1. H/Si(001)-(2×1) (fully covered apart from the reacting sites), band of the antisymmetric Si-H stretch of SiH2 bonded to Ge and Si (one mode per cell) at the reacting site after the step Si2H6(g) → Si2H5* + H* (at the two atoms of one dimer (bare Si and bare Ge)), computational cell 2.4 nm² in area: GGA-PBEsol (remark: not checked against measurements; the product may have lower forms; rough, from few k-points) absolute IR intensity A per cell (E ∥ surface, both directions summed) 33 km/mol